First-principles data

According to r²SCAN, heavily doped GaP (F-43m) with 1.56% substitution of P by C ([C] = 3.9×10²⁰ cm⁻³) (neutral dopant in a -43m configuration, repeated periodically, cell clamped at the dopant-free r2SCAN lattice) (remark: not checked against measurements) has a mean nearest-neighbor distance of C of 2.038 Å, a displacement of C from the lattice site of 0.00 Å and a mean nearest-neighbor distance of the replaced atom in the undoped host of 2.361 Å.